Simulation summary

Calculations on Si incorporated on the P sublattice in AgP15 (#2) (site 2i at 0.37 0.55 0.63, in the growth that favours it most) with r²SCAN+rVV10 with HSE06 band edges yield a formation energy with the Fermi level at midgap of 0.95 eV.
With r²SCAN+rVV10, we obtain for Nb3TeCl7 (#164) an exfoliation energy (E_exf) of 15.2 meV Å⁻², an exfoliation energy per atom of 57 meV/atom, a vacuum level shift ΔE_vac across the layer of 0.27 eV and a layer thickness between outermost atomic planes of 3.71 angstrom.
Calculations on Sn vacancy in Mg2SnSiP4 (I-4) (in the growth that favours it most) with r²SCAN with HSE06 band edges (remark: further charges may be stable) yield a formation energy (charge -2, Fermi level at VBM) of 7.17 eV, a formation energy (charge -3, Fermi level at VBM) of 9.23 eV and a formation energy (charge -4, Fermi level at VBM) of 11.57 eV.
Calculations on a disordered solid solution of CoZr0.5Sn1.5 (#140) with DFT-r2SCAN yield a mean absolute spin magnetic moment within Co atomic spheres of 0.73 Bohr magnetons.
Calculations on Li incorporated on the Ca sublattice in Ca4Ta2O9 (#14) (site 4e at 0.38 0.02 0.07, in the growth that favours it most) with r²SCAN with HSE06 band edges (remark: further charges may be stable) yield a formation energy (charge +1, Fermi level at VBM) of 1.05 eV, a formation energy (charge 0, Fermi level at VBM) of 1.53 eV and a formation energy (charge -1, Fermi level at VBM) of 2.78 eV.
With DFT-r2SCAN, we obtain for ZrTiBi (110) (#139) (top layer a half layer of Ti, then ZrBi) a Δz of surface Ti (positive away from the slab center) of -0.70 angstrom.
With r²SCAN with HSE06 band edges, we obtain for Zr on Dy's site in RbDyO2 (R-3m) (remark: further charges may be stable) a ZPL energy for hole capture by the 0 charge state of 4.54 eV, a relaxation energy for hole capture in charge state 0 of 0.95 eV, an average phonon energy for hole capture in charge state 0 of 59 meV, a lower bound on the electron–phonon coupling strength (Huang–Rhys S) for hole capture at defect charge 0 of 16.2, a classical hole capture barrier from the configuration coordinate diagram (initial charge 0) of 3.42 eV and a photoluminescence peak energy for radiative recombination of a valence-band hole with the defect in charge state 0 of 3.60 eV.
Calculations on Sc6SiTe5 (010) (#12) (top layer Te, then Te and 2 Sc) with DFT-r2SCAN yield a surface energy γ of 0.62 J/m2.
Calculations on F on Se's site in Sc2TeSe2 (Immm) with DFT-HSE06 yield a transition level ε(+/0) measured from the VBM of 1.32 eV and a transition level ε(+/0) measured down from the CBM of 0.02 eV.
With r²SCAN+U+rVV10, we obtain for Ca3MnCl8 (#166) a magnetic moment of 0.00 μ_B/atom.
Calculations on interstitial Ta in Ta3N5 (Cmcm) with DFT-HSE06 yield a ZPL energy for hole capture by the +4 charge state of 1.58 eV, a relaxation energy for hole capture in charge state +4 of 0.46 eV, a photoluminescence peak energy for radiative recombination of a valence-band hole with the defect in charge state +4 of 1.12 eV and an emission FWHM at 300 K for hole capture in charge state +4 of 0.44 eV.
Calculations on a neutral Cl vacancy in Pr3UO6Cl3 (P63/m) (Cl-rich) with DFT-r2SCAN yield a formation energy of 2.87 eV.
Calculations on the (021) surface of KErW2O8 (C2/c) (ending in O (out of 3 O) over O, K, 2 O (out of 3 O) and W2O, from the bulk band edges) with DFT-r2SCAN (remark: 4f levels left out) yield an E_vac − E_CBM of 3.57 eV.
Calculations on GeSb4S7 (101) (#11) (top layer a half layer of S, then a half layer of S and SbS) with r²SCAN+rVV10 yield a Δz of surface S (positive away from the slab center) of -0.07 angstrom.
With r²SCAN with HSE06 band edges, we obtain for Cu incorporated on the Mg sublattice in MgSeO3 (#62) a number of unpaired electrons per defect of charge +1 of 2, a number of unpaired electrons per defect of charge 0 of 1 and a number of unpaired electrons per defect of charge -1 of 0.00.
With DFT-r2SCAN, we obtain for a random alloy of Hf0.75Mn0.25B2 (P6/mmm) a mean absolute spin magnetic moment within Mn atomic spheres of 3.45 Bohr magnetons.
With DFT-r2SCAN, we obtain for ScCu4In (110) (#216) (top layer a half layer of Cu, then ScCu2In) a Δz of surface Cu (positive away from the slab center) of -0.24 angstrom.
With DFT-r2SCAN, we obtain for InSiO3 (10-11) (#162) (top layer O, then O and In) an occupied surface-state energy referenced to the valence band top of 0.22 eV, an energy of the lowest unoccupied surface state below the CBM of 0.41 eV and a scalar surface stress ½ Tr f (positive if tensile) of 0.3 N/m.
With r²SCAN with HSE06 band edges, we obtain for a vacancy on the O sublattice in CaCu2O4 (#88) (remark: further charges may be stable) a zero-phonon line for electron capture in charge state +2 of 1.55 eV, a relaxation energy E_rel (electron capture, initial charge +2) of 0.17 eV, an average phonon energy ⟨ħω⟩ for electron trapping at a defect of charge +2 of 57 meV, a lower bound on the Huang–Rhys factor S for electron capture in charge state +2 of 2.9, a classical activation energy for non-radiative electron capture by a centre of charge +2 of 2.84 eV and a photoluminescence peak energy for radiative recombination of a conduction-band electron with the defect in charge state +2 of 1.38 eV.
Calculations on a H interstitial in RhAs2 (#14) (in the growth that favours it most) with r²SCAN with HSE06 band edges (remark: further charges may be stable) yield a formation energy (charge +1, Fermi level at VBM) of 1.30 eV and a formation energy (charge -1, Fermi level at VBM) of 2.68 eV.
Calculations on an excess electron self-trapped as a small polaron in AgAuO2 (#14) with DFT-r2SCAN (remark: no self-trapped carrier was found) yield a polaron binding energy of 0.00 eV.
Calculations on a H interstitial in AgCuHgGeS4 (#82) with r²SCAN with HSE06 band edges yield a transition level ε(+/0) measured from the VBM of 1.03 eV and a transition level ε(+/0) measured down from the CBM of 0.01 eV.
Calculations on I on Te's site in sulvanite Cu3NbTe4 (P-43m) with r²SCAN+rVV10 with HSE06 band edges (remark: further charges may be stable) yield a transition level ε(+/0) measured from the VBM of 1.07 eV and a transition level ε(+/0) measured down from the CBM of 0.45 eV.
Calculations on NiPS3 (11-2) (#12) (top layer S, then S, Ni, P and S) with r²SCAN+rVV10 yield a surface energy γ of 0.49 J/m2.
With r²SCAN+rVV10, we obtain for a neutral vacancy on the Te sublattice in coloradoite (HgTe) (Te-rich) (remark: ends as Hg on Te's site beside a vacancy of Hg) a formation energy of 1.40 eV.
With DFT-r2SCAN, we obtain for Ag2SiS3 (#14) a heat of formation of -0.47 eV/atom.
With DFT-HSE06, we obtain for C incorporated on the O sublattice adjacent to C incorporated on the O sublattice in sapphire (Al2O3) (remark: C_O–C_O(+8) may not be converged; the host may rearrange around C_O–C_O(+8); a level of C_O–C_O may be missing) a metastable transition level ε(8+/7+) measured from the VBM of 1.30 eV and a metastable transition level ε(8+/7+) measured down from the CBM of 6.81 eV.
Calculations on a vacancy on the Sb sublattice in bytízite (Cu3SbSe3) with r²SCAN with HSE06 band edges yield a number of unpaired electrons per defect of charge -2 of 1 and a number of unpaired electrons per defect of charge -3 of 0.00.
With r²SCAN with HSE06 band edges, we obtain for antisite Zn on the S sublattice in ZnSc2S4 thiospinel a transition level ε(2+/+) measured from the VBM of 1.50 eV, a transition level ε(2+/+) measured down from the CBM of 0.07 eV, a transition level ε(+/0) measured from the VBM of 1.55 eV and a transition level ε(+/0) measured down from the CBM of 0.02 eV.
Calculations on ordered Hg0.5Cd0.5Se (102) (#122) (top layer HgCdSe2, then HgCdSe2) with r²SCAN+rVV10 yield a Δz of surface Se (positive away from the slab center) of 0.22 angstrom, a Δz of surface Cd (positive away from the slab center) of -0.56 angstrom and a Δz of surface Hg (positive away from the slab center) of -0.57 angstrom.
Calculations on Ti5Sn3 (0001) (#193) (top layer Ti3Sn3, then 2 Ti and, on the other side, top layer 2 Ti, then Ti3Sn3) with DFT-r2SCAN yield an average surface energy of 1.60 J/m2 and a tensile surface stress averaged over both faces and all in-plane directions of 1.5 N/m.
With DFT-r2SCAN, we obtain for PrPS4 (213) (#142) (top layer S (out of PS), then 2 S (out of Pr2S2), S (out of 3 S), 2 S (out of 3 S), 2 Pr (out of Pr2S2), P (out of PS) and P3S3) (remark: 4f levels left out) an occupied surface-state energy referenced to the valence band top of 0.26 eV and a scalar surface stress ½ Tr f (positive if tensile) of -0.1 N/m.